Calculated properties

binary-encounter-Bethe (BEB) theory on Hartree-Fock orbitals with an ωB97M-V threshold run on gaseous SnH2(NH2)2, name: diamidodihydridotin (remark: not checked against measurements) finished: total electron impact ionisation cross-section at 10 eV = 0.119 Å², total electron impact ionisation cross-section at 12 eV = 0.439 Å², total electron impact ionisation cross-section at 15 eV = 1.61 Å², total electron impact ionisation cross-section at 20 eV = 3.81 Å², total electron impact ionisation cross-section at 30 eV = 6.90 Å², total electron impact ionisation cross-section at 50 eV = 9.28 Å²
binary-encounter-Bethe (BEB) theory on Hartree-Fock orbitals with an ωB97M-V threshold run on gaseous MoH(CO)3, name: tricarbonylhydridomolybdenum (remark: not checked against measurements; Hartree-Fock's electronic state may differ from DFT's) finished: total electron impact ionisation cross-section at 10 eV = 0.325 Å², total electron impact ionisation cross-section at 12 eV = 1.05 Å², total electron impact ionisation cross-section at 15 eV = 2.25 Å², total electron impact ionisation cross-section at 20 eV = 4.35 Å², total electron impact ionisation cross-section at 30 eV = 8.34 Å², total electron impact ionisation cross-section at 50 eV = 11.9 Å²
binary-encounter-Bethe (BEB) theory on Hartree-Fock orbitals with an ωB97M-V threshold run on gaseous ReO2Cl2, name: dichlorodioxorhenium (remark: not checked against measurements; its ionization threshold is unsure; Hartree-Fock's electronic state may differ from DFT's) finished: total electron impact ionisation cross-section at 10 eV = 0.0250 Å², total electron impact ionisation cross-section at 12 eV = 0.141 Å², total electron impact ionisation cross-section at 15 eV = 0.717 Å², total electron impact ionisation cross-section at 20 eV = 3.05 Å², total electron impact ionisation cross-section at 30 eV = 6.92 Å², total electron impact ionisation cross-section at 50 eV = 10.5 Å²
binary-encounter-Bethe (BEB) theory on Hartree-Fock orbitals with an ωB97M-V threshold run on gaseous AsH2Me, name: methylarsine (remark: not checked against measurements) finished: total electron impact ionisation cross-section at 10 eV = 0.0821 Å², total electron impact ionisation cross-section at 12 eV = 0.511 Å², total electron impact ionisation cross-section at 15 eV = 1.51 Å², total electron impact ionisation cross-section at 20 eV = 3.41 Å², total electron impact ionisation cross-section at 30 eV = 5.91 Å², total electron impact ionisation cross-section at 50 eV = 7.62 Å²